First-principles data

When Re at the bcc Mo Σ13 (431)[1̄11] symmetric tilt boundary (1 solute atom per 1.01 nm²) is calculated with RPBE (remark: only its sign in r2SCAN was checked against measurements), the Rice-Wang ΔW_sep per solute, no solute migration to a better surface site after cleavage (< 0 embrittling) is 0.36 eV.